Computed values

IrAl (Pm-3m, cubic), one Br atom captured by the Al monovacancy, bromine with 8 Ir and 6 Al in its coordination shell by r2SCAN meta-GGA (remark: the real crystal is probably full of vacancies, unlike this ideal one) => Br LVM energy (lowest of 3 modes, fixed host) 20 meV, ħω_2 of Br in the frozen host (ω1 ≤ ω2 ≤ ω3) 20 meV, energy of the highest of the three local vibrational modes of Br in a frozen host lattice 20 meV